DFT results

tetragonal Ca3LaZn4 (P4/mmm)
functional: r2SCAN meta-GGA
average QTAIM atomic volume of Ca: 15.5 Å³
average QTAIM atomic volume of La: 26.0 Å³
average QTAIM atomic volume of Zn: 31.8 Å³

tetragonal GeIn2Y5 (I4/mcm)
functional: r2SCAN meta-GGA
average QTAIM atomic volume of Y: 20.4 Å³
average QTAIM atomic volume of In: 37.8 Å³
average QTAIM atomic volume of Ge: 41.6 Å³